First-principles data

monoclinic Sn2MgO3 (P21/m) by PBE → mean atomic volume 20 Å³/atom